DFT results

Within r²SCAN+rVV10, the (310) Ni$_{9}$As$_{8}$ surface (space group No. 225) (ISPIN = 1) is found to have a γ$_{surf}$ of 1.25 J m⁻². Within r²SCAN, the (0001) SrY$_{4}$Si$_{3}$O$_{13}$ surface (space group No. 174) (remark: may be polar) is found to have a γ$_{surf}$ of 1.86 J m⁻². Within r²SCAN, the (001) surface of Ga2Ir3Se4 (space group P21/c) is found to have a γ$_{surf}$ of 0.84 J m⁻². Within r²SCAN+rVV10, the (10-14) CsNdTe$_{2}$ surface (space group No. 166) is found to have a γ$_{surf}$ of 0.36 J m⁻². Within r²SCAN, the (111) Hf$_{6}$Pd$_{16}$Al$_{7}$ surface (space group No. 225) is found to have a γ$_{surf}$ of 1.80 J m⁻². the (11-20) Ag$_{16}$AuTa$_{15}$O$_{48}$ surface (space group No. 148) was studied in r²SCAN (remark: may be polar), where its γ$_{surf}$ equals 1.22 J m⁻². the (211) L12 PtAu$_{3}$ surface was studied in r²SCAN, where its γ$_{surf}$ equals 1.23 J m⁻². Within r²SCAN+rVV10, the (151) Ba$_{2}$InN surface (space group No. 63) is found to have a γ$_{surf}$ of 0.48 J m⁻². the (0001) Ca$_{2}$Hf$_{7}$O$_{16}$ surface (space group No. 162) was studied in r²SCAN, where its γ$_{surf}$ equals 0.91 J m⁻². the (01-15) NiSnP$_{2}$S$_{6}$ surface (space group No. 146) was studied in r²SCAN+rVV10, where its γ$_{surf}$ equals 0.20 J m⁻². the (130) CsLaZnTe$_{3}$ surface (space group No. 63) was studied in r²SCAN+rVV10, where its γ$_{surf}$ equals 0.33 J m⁻². the (101) ZnMo$_{2}$O$_{7}$ surface (space group No. 4) was studied in r²SCAN, where its γ$_{surf}$ equals 0.27 J m⁻². Within r²SCAN, the (101) kyanite-type Al$_{2}$GeO$_{5}$ surface is found to have a γ$_{surf}$ of 1.47 J m⁻². the (001) ZrGa$_{2}$ surface (space group No. 74) was studied in r²SCAN, where its γ$_{surf}$ equals 1.49 J m⁻². The (102) surface of ZnGaAl2SiN5 (space group P21) was studied in r²SCAN, where its γ$_{surf}$ equals 2.03 J m⁻². Within r²SCAN, a NdCo₃Si₂(101̄0) slab (space group P6/mmm, #191) (without spin polarization) is found to have a γ$_{surf}$ of 2.31 J m⁻². Within r²SCAN, the (10-10) Mn$_{3}$Co$_{2}$As$_{5}$ surface (space group No. 194) is found to have a γ$_{surf}$ of 1.07 J m⁻². the (001) NaHg$_{2}$InS$_{4}$ surface (space group No. 121) was studied in r²SCAN, where its γ$_{surf}$ equals 0.16 J m⁻². Within r²SCAN, the (10-1) Al$_{23}$VTe$_{12}$S$_{24}$ surface (space group No. 1) is found to have a γ$_{surf}$ of 0.62 J m⁻². Within r²SCAN, the (001) Bi$_{4}$Al$_{5}$Ir$_{3}$O$_{18}$ surface (space group No. 3) is found to have a γ$_{surf}$ of 1.51 J m⁻². Within r²SCAN+rVV10, the (001) Li$_{2}$Mg$_{3}$F$_{8}$ surface (space group No. 96) (remark: perhaps lowered by a distortion) is found to have a γ$_{surf}$ of 0.44 J m⁻². the (100) cubic perovskite BaNbO$_{3}$ surface (space group No. 221) was studied in r²SCAN, where its γ$_{surf}$ equals 1.27 J m⁻². Within r²SCAN, the (331) LaPd$_{2}$Pb surface (space group No. 225) (remark: perhaps lowered by a distortion) is found to have a γ$_{surf}$ of 0.82 J m⁻². the (110) Ge$_{3}$Te$_{2}$O$_{12}$ surface (space group No. 198) was studied in r²SCAN, where its γ$_{surf}$ equals 1.11 J m⁻².